amorphous InGaZnO4 with 6.9 OH groups/nm², surface O atom (bonded to Ga, and to Hf of the adsorbate; 0.4 Å below the adsorbate-free surface's top heavy atom) beside the adsorbed product of the step O-H* + HfCl4 → O-HfCl3* + HCl, θ = 0.86 nm⁻² by r2SCAN+rVV10 (remark: one small patch, and a learned potential made the glass; the surface is metastable, as it has a lower form; the product may have lower forms) → d(O–Ga) 1.83 Å, d(O–Hf_ads) 1.86 Å
gaseous TiF2(OH)2, name: difluorodihydroxotitanium by binary-encounter-Bethe (BEB) theory on Hartree-Fock orbitals with an ωB97M-V threshold (remark: not checked against measurements; Hartree-Fock's electronic state may differ from DFT's) → total electron-impact ionization cross section Q_ion(200 eV) 7.41 Å², total electron-impact ionization cross section Q_ion(500 eV) 4.85 Å², total electron-impact ionization cross section Q_ion(1000 eV) 3.08 Å²
aqueous cleavage of the Si-O bond of SiF2-O in the ring SiF2O(SiH2O)4 (a cluster model of SiO2) by water, associative route in pure H₂O, 3 explicit waters in addition to the reactants by LC-ωPBE-D3(BJ)/SMD//B3LYP-D4 (remark: this method missed its lab check) → ΔG of the reactant complex vs. separated reactants (25 °C) 23.4 kJ mol⁻¹, first transition-state free energy referenced to the reactants at infinite separation (silicon–oxygen bond formation, 25 °C) 38.7 kJ mol⁻¹, G(first intermediate, adduct) − G(separated reactants) at 25 °C 18.9 kJ mol⁻¹, G(INT2, adduct) − G(separated reactants) at 25 °C 30.5 kJ mol⁻¹, ΔG(INT3, adduct) vs. separated reactants at 25 °C 37.0 kJ mol⁻¹, ΔG(separated reactants → product complex) at 25 °C 25.5 kJ mol⁻¹
SiI3N(CH3)2 adsorbate on Mo3Si(110), Si-terminated by rev-vdW-DF2 (remark: this method missed its lab check on binding energies; an adsorbate has partly split) → free energy of adsorption with harmonic vibrational contributions at 200 °C and 10 Pa -0.02 eV, free energy of adsorption with harmonic vibrational contributions at 300 °C and 10 Pa 0.29 eV, free energy of adsorption with harmonic vibrational contributions at 400 °C and 10 Pa 0.60 eV
reaction CN* → C* + N* on Si-terminated tetragonal MoSi2(112) by rev-vdW-DF2 (remark: this method missed its lab check; the surface itself rearranges; a much lower path may exist) → barrier height from the adsorbed reactant to the transition state 1.86 eV
solid Sn(C6H12NS2)2(C4H9)2 (C6H12NS2 has SMILES CCCCN(C)C(=S)[S-], C4H9 has SMILES [CH2-]CCC), molecular crystal in the C2/c structure, primitive cell of 2 formula units by rev-vdW-DF2 → mean bond length ⟨d(Sn–S)⟩ 2.586 Å, mean bond length ⟨d(Sn–C)⟩ 2.170 Å, smallest intermolecular H–H separation 2.14 Å, nearest C–H distance between neighboring molecules 2.72 Å, nearest S–H distance between neighboring molecules 2.86 Å
non-crystalline In–Ga–Zn oxide with [In]:[Ga]:[Zn] = 3:1:2, In atom (bonded to 5 O; 3.99 Å from the defect) at interstitial H (charge -1; as a hydroxyl; nearest metals In at 2.7 Å, In at 2.8 Å, In at 2.8 Å, Ga at 2.9 Å and Zn at 3.3 Å) by LAK on r2SCAN geometries (remark: such values missed their lab check, which had only other elements; a learned potential made the glass; it may ionize in a larger cell; metals trap two of the electrons, and in HSE06 such forms are almost never as stable as charge +1) → C_Q (e²qQ/h) of ¹¹⁵In 285 MHz
Ruddlesden-Popper phase Sr5Ti4O13, (001) film at +3% biaxial strain, space group Cmc21, the ideal Ruddlesden-Popper cell's axes a ≤ b by PBEsol on r2SCAN+rVV10 geometries (remark: not checked against measurements) → average Born effective charge of O along the a axis -2.79 e, bb component of the Born effective charge tensor averaged over O sites -2.79 e, average Born effective charge of O along the c axis -2.94 e
sinoite (disilicon dinitride oxide), tungsten interstitial defect (W_{i}) by r2SCAN (remark: this charge state isn't settled) → nearest-neighbour W–O distance, charge state +3 2.14 Å
pristine W(110), reaction Hf(NMe2)4 → Hf(NMe2)3* + NMe2* (Hf(NMe2)4 = tetrakis(dimethylamido)hafnium) at a full inhibitor layer of acetylacetone (enol) (bound by Hacac → C5H7O2* + ½ H2; 2.7 per nm²), 1.48 nm² periodic slab model by rev-vdW-DF2//r2SCAN+rVV10 (remark: not checked against measurements; the inhibitors move aside, over an unknown barrier) → energy of the adsorbed products relative to the separated reactants 0.11 eV
H-containing amorphous SiBCN (8 at.% H, simulated as Si28B24N54C8H10), reaction B-N + NH3 → B-NH2 + H-N of one molecule with one B-N bond, at one 1.45 Å bond picked as typical, with the attacked B bonded to 2 N and 1 C, and the leaving N to 1 B and 2 Si at angles of 104° and 116° to the bond, in the product by r2SCAN+rVV10 (remark: the glass is a bond-switching model; other bonds change too; the attacked bond doesn't fully break) → net atomic charge on the attacked B (Bader) 2.08 e, atoms-in-molecules (AIM) net charge of the leaving nitrogen -2.01 e, Bader charge on the N atom of the molecule -1.62 e, transferred-H Bader charge 0.45 e
amorphous In-Ga oxide (In:Ga = 3:1), In atom (bonded to 5 O; to 6 O without the defect; 3.02 Å from the defect) at an O vacancy (charge 0; the missing O was bonded to 4 In; nearest metals In at 1.9 Å, In at 2.1 Å, In at 2.3 Å, In at 3.0 Å and Ga at 3.2 Å) by HSE06 on r2SCAN geometries (remark: such values missed their lab check, which had only other elements; a learned potential made the glass; it may ionize in a larger cell) → C_Q (e²qQ/h) of ¹¹⁵In -325 MHz
In interstitial in hydrogenated amorphous silicon carbonitride (a-SiCN:H, 39 at.% H), in the +3 charge state, mean over the most stable site of each cell by r2SCAN (remark: this method missed its lab check; the glass is a bond-switching model) → d_NN of In 1.90 Å
amorphous Si3N4, surface groups: 4.3 NH2/nm² + 4.3 NH/nm², reaction Mo(CO)6 → MoC6O6(NH2)* (in which the surface's Si-N bond parts, with what it took from the surface in brackets) at a full inhibitor layer of 2,2,6,6-tetramethyl-3,5-heptanedione (enol) (bound by Hthd + NH2* → C11H19O2* + NH3; 1.7 per nm²), cell footprint 1.16 nm², gas pressure set to 10 Pa by transition-state theory on optB88-vdW//r2SCAN+rVV10 (remark: not checked against measurements; from a constrained structure, not a true saddle; its edge-sharing tetrahedra may be unusually reactive; one patch of a glass that a learned potential made; the slab has a lower form; with estimated vibrations) → log k (base 10, k in s⁻¹) for the surface reaction from the adsorbed state at 250 °C -33.1
a free-standing (111) film of 5 cation layers cut from polar orthorhombic (Pca21) ZrO2, polar axis c, at -1.5% biaxial strain, with 1 × (OH⁻ added on the positive face and H⁺ added on the negative face) per 44 Å² cell by r2SCAN+rVV10 (remark: not checked against measurements) → bulk-referenced out-of-plane strain between cation planes 1 and 2 (labeled from the face with positive bound polarization charge) 0.1 %, bulk-referenced out-of-plane strain between cation planes 2 and 3 (labeled from the face with positive bound polarization charge) -0.3 %, bulk-referenced out-of-plane strain between cation planes 3 and 4 (labeled from the face with positive bound polarization charge) 0.1 %, bulk-referenced out-of-plane strain between cation planes 4 and 5 (labeled from the face with positive bound polarization charge) -0.3 %
defect complex of an oxygen vacancy and an added hydrogen atom near the a-HfO2/a-InGaZn4O7 heterointerface, at a depth of 0.1 Å in amorphous InGaZn4O7 from interface 2 by r2SCAN (remark: one site in one model; shallow levels aren't counted; the passivant doesn't stay bonded at the defect; includes a wider rearrangement of the stack; its depth differs with its charge) → stable defect charge from VBM to CBM of amorphous InGaZn4O7 3 e